Computed values

DFT (r2SCAN) gives PtRhCsAs2 in I-4m2 a formation energy of -0.6 eV per atom.

r2SCAN+rVV10 gives ThBaCl6 in P42/m a formation energy of -2.7 eV per atom.

r2SCAN+rVV10 gives MgSrLiN2 in P3m1 a formation energy of -0.6 eV per atom.

r2SCAN+U predicts that CoBa2KO5 in I4/mcm has a formation energy of -1.9 eV per atom.

DFT (r2SCAN) predicts that AgFeO3 in P4/mbm has a formation energy of -0.8 eV per atom.

DFT (r2SCAN) gives Ga8NiZr2 in P4/mmm a formation energy of -0.5 eV per atom.

DFT (r2SCAN) predicts that ThCoTe3 in Cmcm has a formation energy of -0.8 eV per atom.

DFT (r2SCAN) gives CsBaZrF7 in Cmcm a formation energy of -3.9 eV per atom.

DFT (r2SCAN) gives ScTb3S6 in R3 a formation energy of -2.3 eV per atom.

DFT (r2SCAN) gives Co3LuB2 in P6/mmm a formation energy of -0.4 eV per atom.

DFT-PBE gives LuCo4P3 in P4/mmm a formation energy of -0.8 eV per atom.

DFT-PBE gives MgCu2-type Al2Tm a formation energy of -0.5 eV per atom.

DFT (r2SCAN) gives SnZnF6 in R-3 a formation energy of -2.7 eV per atom.

DFT (r2SCAN) gives In4Pt in I41/amd a formation energy of -0.3 eV per atom.

DFT (r2SCAN) predicts that RbCuMnSe2 in I-4m2 has a formation energy of -1.0 eV per atom.

r2SCAN+U gives TaNiSr4O8 in Cmcm a formation energy of -2.9 eV per atom.